At the binary-encounter-Bethe (BEB) theory on G0W0 levels//ωB97X-D3(BJ) level, gaseous SiMe3(OCH2CF3) (name: trimethyl(2,2,2-trifluoroethoxy)silane) (remark: not checked against measurements) shows a total electron-impact ionization cross section at 100 eV of 20.9 Å², a total electron-impact ionization cross section at 200 eV of 17.5 Å², a total electron-impact ionization cross section at 500 eV of 10.7 Å² and a total electron-impact ionization cross section at 1000 eV of 6.60 Å².